Calculated properties

A Pt atom (bonded to 1 O at 2.00 Å and 9 Pt at 2.72 to 2.86 Å; in the electrode's outer plane) in a stack of amorphous SiO2 between Pt(111) electrodes was studied in DFT-r2SCAN (remark: one small model of the interface; the stack has a lower, rebuilt form), where its Bader charge of Pt (ground state) equals 0.25 e.
Within DFT-r2SCAN, substitutional Pt on the Ni sublattice at an anti-phase boundary on (110) in nickel monoaluminide (Pm-3m) (shift vector 1/2[1-11], laterally offset from the ideal fault structure) is found to have a Bader charge of Pt (on the site nearest the fault plane) of -2.90 e, a distance from Pt to its nearest atom (on the site nearest the fault plane) of 2.536 Å, a Bader charge of Pt (far from the fault) of -3.06 e, a distance from Pt to its nearest atom (far from the fault) of 2.553 Å and a relaxation volume (far from the fault) of 6.0 Å³.
A Pt atom (bonded to 4 C, and to Si of the surface) of intact adsorbed Pt(MeCp)Me3 on pristine p(2×2)-reconstructed Si(100) with buckled dimers (coverage = 0.85/nm2) was studied in r2SCAN on r2SCAN+rVV10 geometries (remark: partly dissociated, with a bond stretched by over 18%; at best metastable, as a reacted form is lower), where its Bader charge of Pt (ground state) equals 0.22 e.
one Pt adatom on unsupported graphene with one missing C atom, under 2% biaxial tension (at the relaxed adatom position) was studied in r2SCAN+rVV10, where its Bader charge of Pt equals 0.33 e, its Hirshfeld moment of Pt equals 0.00 μB, its net spin moment equals 0 μB and its shortest Pt-C distance equals 1.91 Å.